crystal	space group	system	functional	remark	result	observed
Sn3S2Se4	Cm	sheet, 1 layer	optB86b-vdW	doubtful	IP 6.09 eV	-
MgSiAs2	P3m1	(11-20) surface, 6.0 Å film	PBEsol	-	average DOS within approximately ±0.2 eV of the Fermi level 0.864 states/eV per atom	-
Ga$_2$In$_2$Se$_3$Te	P3m1	neutral missing Se atom (site 2 of 3), 32-atom cell, from the pure elements	PBE+D3(BJ)	doubtful	defect formation enthalpy ΔH$_f$ 2.70 eV	-
hexagonal-diamond germanium	-	neutral O interstitial defect, 36-atom cell, from the pure elements	PBEsol	-	defect formation enthalpy ΔH$_f$ -1.33 eV	-
wolframite InTaO4	P2/c	-	optB88-vdW	-	heat of formation -2.63 eV/atom	-
HfNbZrTiO8	Pm	-	r2SCAN	-	net magnetization 0.08 μB per atom	-
PdSe$_2$O$_5$	C2/c	-	PW91	doubtful: it includes the strain energy of another functional's geometry	heat of formation -0.70 eV/atom	-
AuAgK$_4$As$_2$	C2/m	-	PBE	-	heat of formation -0.47 eV/atom	-
vacancy-ordered double perovskite cesium hexachlorostannate	Fm$\bar{3}$m	(111) face, 11.9 Å film	HSE06@PBE	-	calculated direct band gap 4.176 eV	bulk Cs2SnCl6 (vacancy-ordered double perovskite, Fm-3m): band gap = 3.9 eV
HfSi (hafnium monosilicide)	P6$_3$/mmc	(10$\bar{1}$0) face, 12.9 Å film	PBE	-	mean distance to the closest neighbouring atom 2.684 angstrom; distance between the top and bottom atomic planes of the slab 11.62 angstrom; shortest interatomic distance d$_{min}$ 2.660 angstrom	-
BiSbI$_6$	R3	-	PBE+D3(BJ)	-	mean clamped-ion dielectric constant 7.177; long-wavelength index of refraction (isotropic average) 2.679; birefringence n$_∥$ − n$_⊥$ relative to the optic axis -0.294	-
InP	I-4m2	Si substituting for P, under -1.5% of biaxial strain in the (001) plane, 1 in 16	PBE+D4	doubtful: it includes the strain energy of another functional's geometry	substitution energy E$_{sub}$ 1.73 eV	-